Calculated properties

Crystal & Symmetry & System & Method & Remark & Result \\
\hline
beta-Ga2O3 & C2/m & Tc on Ga's site, charge +3, spin 1/2, on the Ga site with 4 O at a mean 1.84 Å, about Cs symmetry, nucleus: O with 1 Tc at 1.75 Å and 1 Ga at 2.18 Å, 1.75 Å from the atom with the most spin & PBEsol on HSE06 geometries & - & ¹⁷O hyperfine coupling (A$_{xx}$ + A$_{yy}$ + A$_{zz}$)/3 -1.65 MHz; anisotropic part b of the ¹⁷O hyperfine interaction (A∥ = a$_{iso}$ + 2b) -11.0 MHz; ¹⁷O C$_Q$ 2.79 MHz; ∫(ρ↑ − ρ↓) dV over the atom's Voronoi cell 0.056 electrons \\
zinc-blende boron phosphide & F$\bar{4}$3m & Cu on the B site, defect charge -2, concentration 1e20 cm⁻³, carrier-phonon scattering not included & r²SCAN + T-matrix and Boltzmann transport & this method missed its lab check on dopants that give free carriers & average phonon-defect scattering rate at 1.5 THz due to force-constant changes only 0.037 ns⁻¹; average phonon-defect scattering rate at 2 THz due to force-constant changes only 0.12 ns⁻¹; average phonon-defect scattering rate at 3 THz due to force-constant changes only 0.63 ns⁻¹; average phonon-defect scattering rate at 4 THz due to force-constant changes only 2.3 ns⁻¹; average phonon-defect scattering rate at 6 THz due to force-constant changes only 31 ns⁻¹; average phonon-defect scattering rate at 8 THz due to force-constant changes only 120 ns⁻¹ \\
monoclinic HfO$_2$ with a fluorinated (001) face carrying bridging fluorine at an areal density of 7.6 nm⁻² & - & Si atom (bonded to 3 H and Si; 2.7 Å above the adsorbate-free surface's top heavy atom) of intact adsorbed Si2H6, areal coverage of 0.95 per square nanometer & PBEsol ΔSCF on r²SCAN+rVV10 geometries & its lab check passed, but had no case like this; one of several forms of this termination; the surface is metastable, as it has a lower form & Si 2p3/2 binding energy (referenced to the vacuum level of the adsorbate-free surface, calibrated to one measured line) 106.01 eV \\
reaction Ti(N(CH3)2)3(Cp)* → Ti(N(CH3)2)3* + (Cp)* on Si-terminated C54-TiSi2(111) precovered with 7.7 CH3 per nm² & - & lateral cell area: 1.82 nm² & optB88-vdW//rev-vdW-DF2 & the same calculation in rev-vdW-DF2 missed its lab check on clean surfaces' barriers; the surface itself rearranges; only an estimate, as no saddle converged & transition-state energy relative to the gas-phase reactant 1.22 eV \\
hydroxylated hexagonal La$_2$O$_3$(0001) (10.0 OH/nm²) & - & C atom (in C6H19N3OTa; bonded to 3 H and N; one of 6 alike) of the adsorbed product of the step O-Ta(NMe2)4* + H2O → O-Ta(NMe2)3(OH)* + HNMe2 (earlier: Ta(NMe2)5 binds at O-H and loses NMe2 as HNMe2), areal coverage of 0.83 per square nanometer & r²SCAN on r²SCAN+rVV10 geometries & one of several forms of this termination; the surface is metastable, as it has a lower form; the product may have lower forms; a little less sure, as it converged slowly & Q$_{Bader}$ of C (final state, incl. core-hole charge) -0.75 e; number of electrons gained by the adsorbate on core-hole formation from Bader analysis, which overestimates the charge transfer 0.16 \\
GaF$_3$(01$\bar{1}$2) (6-fold coordinated site) & - & reaction Ga(C2H5)* + 2 F* → Ga vacancy + GaF2(C2H5)(g) at a top Ga atom (originally bonded to 6 F), A = 2.01 nm² per surface cell & rev-vdW-DF2//r²SCAN+rVV10 & not checked against measurements; a state may be metastable & E$_{des}$ of the etch product 3.52 eV \\
amorphous In-Ga oxide (In:Ga = 1:5) & - & In atom (bonded to 6 O; 3.70 Å from the defect) at an O vacancy holding one H (charge +1; as H on metal; the missing O was bonded to 1 In and 2 Ga; nearest metals Ga at 1.9 Å, Ga at 2.1 Å, In at 2.2 Å, Ga at 3.6 Å and Ga at 3.6 Å) & r2SCAN & such values missed their lab check, which had only other elements; a learned potential made the glass & ¹¹⁵In NQCC (C_Q) 236 MHz; asymmetry parameter of the nuclear quadrupole interaction 0.63 \\
Ga-Zn-O in the amorphous phase (Ga:Zn at. ratio 2:1) & - & Ga atom (bonded to 4 O at 1.84 to 1.86 Å) (the lower in coupling of 2 such), defect-free quenched configuration #3 & r²SCAN with semicore states & such values missed their lab check; a learned potential made the glass & C_Q(⁷¹Ga) 6.3 MHz \\
α-cristobalite SiO$_2$(101) surface with 4.9 single silanol groups per nm² & - & band of the bend of OH bonded to B (mixed with the B-O stretch of OH bonded to B; the 2nd highest in wavenumber of 3 such; one mode per cell) at the reacting site before the step B-O-H* + Hf(NMe2)4 → B-O-Hf(NMe2)3* + HNMe2 (earlier: BCl3 binds at O-H and loses Cl as HCl, then H2O replaces the grafted group's Cl with OH, releasing HCl (twice)), A$_{cell}$ = 1.6 nm² & PBEsol & not checked against measurements & integrated IR absorption intensity per cell, polarised along the surface normal 9.9 km/mol \\
SiO$_2$ film on Si$_3$N$_4$ & - & Si atom (bonded to 4 N at 1.70 to 1.75 Å; 2.8 Å from the defect's centre; 6.2 Å into the amorphous Si3N4 from the other interface) at interstitial Si (charge +2; 6.8 Å into the amorphous Si3N4 from the interface) in a stack & PBEsol ΔSCF on HSE06 geometries & atoms' shifts narrowly missed their lab check; one small model of the interface; includes a wider rearrangement of the stack; a bond of the stack has broken; the frozen core made Si's shifts 12% too large in test molecules; not converged with the cell's size & Si 2p core-level shift relative to the same atom in the defect-free structure 0.28 eV; initial-state term of ΔE$_B$(Si 2p) relative to the same atom in the defect-free model 0.26 eV \\
WCl$_2$F$_4$ + HCl → WCl$_3$F$_3$ + HF (gas-phase protonolysis) & - & - & r²SCAN-D4//ωB97X-D3(BJ) & the same calculation in ωB97M-V missed its lab check on activation energies & activation enthalpy at 298 K relative to the separated reactants on the singlet surface 87.1 kJ/mol \\
second intermediate minimum along the reaction coordinate for Si–N scission by H$_3$PO$_4$ in the water-solvated silicon nitride model cluster Si(NH$_2$)$_3$-NH$_2$ & - & 4 further explicit waters, etchant at 1 mol/L, associative path; at this point: adduct & ωB97M-V/SMD//B3LYP-D4 & - & WBI(Si–N_leaving) 0.71; partial charge on the central Si from IAO population analysis 1.74 e; IAO partial charge of the leaving nitrogen atom -1.00 e; Wiberg index of the Si–O bond just formed 0.72 \\
polar orthorhombic (Pca21) HfO2 with Lu on 6.25% of the cation sites and compensating vacancies on 1.56% of the O sites & - & clamped to the polar phase's (111) plane at -2% biaxial strain, in its own lowest orientation, one quasi-random Hf30Lu2O63 cell & r2SCAN & not checked against measurements & energy relative to the polar orthorhombic Pca2_1 film -0.8 meV per formula unit \\
palladium substituting for aluminum at the (211) twin boundary in θ-CuAl$_2$ & - & Γ = 1/0.74 atoms/nm² & RPBE & not checked against measurements & minimum segregation energy over all sites, relative to a substitutional site in bulk CuAl$_2$ (negative if bound) -0.63 eV \\
zinc blende GaP & F$\bar{4}$3m & Ca substitutional on Ga (Ca$_\text{Ga}$) & DD-RSH-CAM & a charge may not be stable; this method missed its lab check on levels & PL FWHM (300 K, electron capture, initial charge 0) 0.31 eV \\
Y adatom on bare MgO(100) & - & - & rev-vdW-DF2 & the same calculation in r2SCAN+rVV10 missed its lab check on barriers; the program warned about an electronic state & lowest-barrier direction's hop activation energy 0.714 eV \\
GaN(10$\bar{1}$0) with 1 ML NH$_2$ atop surface Ga and 1 ML H atop surface N (one per site) & - & band of the bend of NH bonded to three Ga (the lower in wavenumber of 2 such; one mode per cell) at the reacting site before the step N-H* + HfCl4 → N-HfCl3* + HCl, A$_{cell}$ = 1.0 nm² & rev-vdW-DF2 & not checked against measurements & integrated IR absorption intensity per cell, polarised along the surface normal 0.1 km/mol \\
reaction Ru(CH2CHCHCH2)(PhEt)* → Ru(CH2CHCCH2)(PhEt)* + H* on Ru(10-15) precovered with 5.9 NH per nm² & - & 1.69 nm² cell, PhEt: ethylbenzene & harmonic transition-state theory on RPBE//rev-vdW-DF2 & the layer rearranges into a higher form than its reference, and a lower one may exist; the search may have missed a lower arrangement of the layer; may be too fast, as any rise to the separated fragments isn't counted; the reactant is unbound in this method, so this means little & log10 of the forward rate constant in s⁻¹ at 200 °C -3.3; log10 of the forward rate constant in s⁻¹ at 300 °C -0.4; log10 of the forward rate constant in s⁻¹ at 400 °C 1.7 \\
Ga-Zn-O in the amorphous phase (Ga:Zn at. ratio 1:2) & - & Ga atom (bonded to 4 O; 3.99 Å from the defect) at interstitial H (charge -1; as H on metal; nearest metals Zn at 1.6 Å, Zn at 1.7 Å, Ga at 2.7 Å, Zn at 3.0 Å and Ga at 3.5 Å) & r2SCAN & not checked against measurements; a learned potential made the glass; usually not the lowest form at this charge; includes a lasting rearrangement of the glass; without the cell's charged background, about 0.2 eV higher per unit of positive charge; with the core hole its sign may differ & Ga 1s XPS binding energy shift (initial-state approximation) referenced to the mean of all Ga sites in the defect-free film 0.02 eV; initial-state chemical shift of the Ga 1s XPS binding energy from the same atom's defect-free value 0.03 eV \\
rhombohedral Bi$_2$Se$_3$ & - & P interstitial defect (P$_\text{i}$) & r²SCAN+rVV10 with HSE06 band edges & a lower state may be missing; an unsure finite-size correction; this method missed its lab check on levels & ZPL position for electron capture by a center of charge +5 0.51 eV \\
bare amorphous Al2O3 & - & surface O atom (bonded to 2 Al, and to In of the adsorbate; 0.1 Å above the adsorbate-free surface's top heavy atom) beside reacted InMe3 (split into C2H6In (on O) and CH3 (on Al)), coverage 0.90 per nm² & HSE06 ΔSCF on r²SCAN+rVV10 geometries & its lab check passed, but had no case like this; one small patch, and a learned potential made the glass; other products may be lower & O 1s binding energy (referenced to the vacuum level of the adsorbate-free surface, calibrated to one measured line) 535.96 eV; oxygen 1s core-electron binding energy shift (ΔCEBE) from the same level in the substrate -0.87 eV \\
ligand-exchange pathway from Sn(C$_2$H$_5$)Cl$_3$ + Zn(C$_2$H$_5$)$_2$ to Sn(C$_2$H$_5$)$_2$Cl$_2$ + Zn(C$_2$H$_5$)Cl in the gas phase & - & - & transition-state theory with Eckart tunneling on PW6B95-D3(BJ)//ωB97X-D3(BJ) & not checked against measurements & log10 of the high-pressure-limit rate constant (cm³ molecule⁻¹ s⁻¹) at 100 °C -18.8; log10 of the high-pressure-limit rate constant (cm³ molecule⁻¹ s⁻¹) at 200 °C -18.3; log10 of the high-pressure-limit rate constant (cm³ molecule⁻¹ s⁻¹) at 300 °C -17.9; log10 of the high-pressure-limit rate constant (cm³ molecule⁻¹ s⁻¹) at 400 °C -17.7 \\
amorphous InGaZnO_x (In/Ga/Zn molar ratio 5/1/3) & - & H on metal at an O vacancy holding two H (charge +2) & LAK on r²SCAN geometries & such values missed their lab check, which had only other elements; a learned potential made the glass; some sites include a lasting rearrangement of the glass & magnitude of the ²H NQCC C_Q, 6-site average 0.054 MHz; unsigned quadrupolar coupling C_Q of the ²H nucleus, lowest value among 6 sites 0.046 MHz; upper end of the range of ²H C_Q magnitudes at 6 sites 0.066 MHz; 1σ spread in the magnitude of C_Q(²H) across 6 sites 0.009 MHz \\
OH-terminated m-ZrO$_2$($\bar{1}$11) (4.5 bridging OH nm⁻²) & - & N atom (in C6H16HfN2; bonded to 2 C and Hf; accepting an H bond from O) of the adsorbed product of the step O-H* + O-Hf(NEtMe)3* → (O)2Hf(NEtMe)2* + HNEtMe (earlier: Hf(NEtMe)4 binds at O-H and loses NEtMe as HNEtMe), areal coverage of 0.75 per square nanometer & r²SCAN ΔSCF on r²SCAN+rVV10 geometries & its lab check passed, but had no case like this; the product may have lower forms & N 1s binding energy (referenced to the vacuum level of the adsorbate-free surface, calibrated to one measured line) 402.22 eV \\
gaseous TiEtCl2 & - & name: dichloro(ethyl)titanium & G0W0@ωB97X-D3(BJ)//ωB97X-D3(BJ) & not checked against measurements & ionization energy of occupied level 1, counted from the highest, degenerate levels grouped 8.2 eV; ionization energy of occupied level 2, counted from the highest, degenerate levels grouped 9.7 eV; ionization energy of occupied level 3, counted from the highest, degenerate levels grouped 9.8 eV; ionization energy of occupied level 4, counted from the highest, degenerate levels grouped 11.7 eV; ionization energy of occupied level 5, counted from the highest, degenerate levels grouped 11.9 eV; ionization energy of occupied level 6, counted from the highest, degenerate levels grouped 12.4 eV \\
zinc-blende SiGe & F-43m & B on Si's site next to a vacancy of Si, an ordered alloy, net spin 1 μB at charge -2 and 0 μB at charge -3 & HISS & the spin is unsure; the same atoms are lower as another defect; the pair isn't bound at some charges & configuration-coordinate difference ΔQ between the q = -2 and q = -3 equilibrium geometries 3.30 amu^½ Å; maximum displacement of any atom between the q = -2 and q = -3 geometries 0.27 angstrom \\
SiH$_3$N(CH$_3$)$_2$* → N(CH$_3$)$_2$* + SiH$_3$* on tetragonal MoSi$_2$(112) (Si-terminated) with 8.1 Cl/nm² preadsorbed & - & lateral cell area: 1.24 nm² & harmonic transition-state theory on rev-vdW-DF2 & this method missed its lab check on clean surfaces' barriers; the layer has a lower arrangement that the search missed; the surface itself rearranges; the layer rearranges into a higher form than its reference, and a lower one may exist; may include a further rebuilding of the surface; may be too fast, as any rise to the separated fragments isn't counted & log10 of the reactive sticking probability at 300 °C, assuming no blocking by the layer -29.9 \\
cubic Si & Fd$\bar{3}$m & vacancy-type Frank partial with interstitial F at its core,, Burgers vector 1/3⟨111⟩, line along ⟨110⟩, fault plane (111), core structure: 5/7 ring, with every atom fourfold, one defect per 15.4 Å of line & r2SCAN & - & d$_{min}$(F–X) in bulk, X = any neighboring atom, charge state +1 1.75 angstrom; Lowdin charge of F, bulk defect in charge state +1 -0.41 e \\
aqueous cleavage of the Si-C bond of SiF3-C≡CH (a cluster model of a low-k film, as made or after a plasma) by OH⁻ & - & 3 additional explicit H₂O, etchant at 1 mol L⁻¹, associative reaction path & DLPNO-CCSD(T)/CBS//B3LYP-D4 plus ωB97M-V/SMD solvation & this method missed its lab check & Gibbs free energy of activation ΔG‡ at 25 °C for the greatest climb from the reactants or any previously reached minimum 86.0 kJ/mol; log10 of the per-bond transition state theory rate in s⁻¹ at 25 °C in 1 M etchant -2.3 \\
amorphous phase of Na$_2$Si$_2$O$_5$ & - & reaction Si-O + HF → Si-F + H-O of one molecule with one Si-O bond, arithmetic mean across 3 typical bonds & r²SCAN+rVV10 & barely checked against measurements; a learned potential made the glass; probably about 0.2 eV too low, to judge by coupled cluster on molecules; the search is unsure in glasses with a metal; at some sites a higher saddle may lie on the way & E$_{TS}$ (vs. free gas + empty glass) 0.67 eV \\
cubic AlRh & Pm$\bar{3}$m & P hopping between interstitial positions, highest saddle point for 3D diffusion, P coordinated by 3 Al and 2 Rh, host Al displaced from lattice sites & r2SCAN & rough, from a coarse k-mesh & V$_{rel}$ 25.6 Å3 \\
free-standing (001) slab of monoclinic (P21/c) Hf$_{0.5}$Zr$_{0.5}$O$_2$ with 6 cation layers & - & alternate Hf and Zr planes, 2×1 cell, no passivation, 2 Lu for Hf and 1 V_O per 53 Å² of cell area, dopants just beneath the outermost cation layer of the face with the lower vacuum level before doping & r²SCAN+rVV10 & not checked against measurements & mean bond-vector displacement upon doping in cation plane 1, counted from the undoped film's higher-vacuum-level face 0.04 angstrom; mean bond-vector displacement upon doping in cation plane 2, counted from the undoped film's higher-vacuum-level face 0.05 angstrom; mean bond-vector displacement upon doping in cation plane 3, counted from the undoped film's higher-vacuum-level face 0.09 angstrom; mean bond-vector displacement upon doping in cation plane 4, counted from the undoped film's higher-vacuum-level face 0.20 angstrom; mean bond-vector displacement upon doping in cation plane 5, counted from the undoped film's higher-vacuum-level face 0.58 angstrom; mean bond-vector displacement upon doping in cation plane 6, counted from the undoped film's higher-vacuum-level face 0.77 angstrom \\